Simulation summary

compound	symmetry	functional	result
Y$_{2}$V$_{4}$Al$_{3}$N$_{3}$	#15	r2SCAN	energy above hull (E$_{hull}$) 46 meV/atom
TaMn$_{2}$Co$_{3}$	#65	r2SCAN with spin–orbit coupling	m$_{orb}$(Ta) for M ∥ b 0.003 μ_B; orbital moment μ$_{L}$ of Ta for spins parallel to the c axis -0.005 μ_B
FePS	#14	HSE06 with spin–orbit coupling	intrinsic carrier conc. (T = 600 K) 1.7e+15 cm^-3; intrinsic carrier conc. (T = 900 K) 1.9e+17 cm^-3
SmBCO (SmBCO)	-	r2SCAN	θ$_{CW}$ without 4f moments -171 K